[DFT (PBEsol)] H-terminated Si(110) (apart from the reaction site), band of the umbrella of SiH3 bonded to Si (one mode per cell) at the reacting site before the step SiH3* → SiH* + H2(g) (at two bonded surface atoms (Si-SiH3 and Si-H)), simulation cell of 1.3 nm² (remark: not checked against measurements): integrated IR absorption intensity per cell, polarised along the surface normal = 81 km/mol